Calculated properties

Compound  Space group  Theory  Bulk modulus [GPa]
MnCuGe  Pnma, No. 62  r2SCAN  99
VFeBe₄  P3̄m1, No. 164  r2SCAN  142
KCrO₂  R3̄m, No. 166  r²SCAN+rVV10  133
NbAu₂  P6/mmm, No. 191  PBE  180